Computed values

LAK on r²SCAN geometries run on InGaZnO₄ (amorphous, quench rate = 270 K/ps), Ga atom (neighbours O at 1.80, 1.81, 1.87 and 1.88 Å; nearest metal Zn at 2.91 Å; 2.34 Å from the defect) at interstitial H (charge +1; as a hydroxyl; nearest metals Ga at 2.3 Å, Ga at 2.7 Å, Zn at 2.7 Å, In at 2.8 Å and Zn at 3.0 Å) (remark: such values missed their lab check; a learned potential made the glass) finished: ⁷¹Ga C_Q = -10.3 MHz, quadrupole asymmetry parameter η = 0.52
r²SCAN+rVV10//rev-vdW-DF2 run on O* + NH₂* → OH* + NH* on Si-terminated Mo₃Si(110) (remark: not checked against measurements) finished: ΔE_rxn (species adsorbed separately) = 0.39 eV
r²SCAN + harmonic transition-state theory run on oxygen vacancy near the a-Al₂O₃/a-InGa₃Zn₂O₈ interface, 2.6 Å into the amorphous InGa3Zn2O8 from interface 1, total charge 0, reaction: the O vacancy + H2 → 2 H on its cations (remark: one path at one site in one model; only H's modes are counted; no tunnelling; not checked against measurements) finished: kH/kD for the forward reaction at 125 °C = 3.5, kH/kD for the forward reaction at 400 °C = 2.4, reverse-rate isotope ratio, H over D, at T = 125 °C = 2.3, reverse-rate isotope ratio, H over D, at T = 400 °C = 1.8
rev-vdW-DF2 run on dissociation of MoO(acac)* into Mo(acac)* and O* on Mo(111), acac: acetylacetonate (remark: this method missed its lab check) finished: forward activation barrier from the adsorbed reactant = 0.86 eV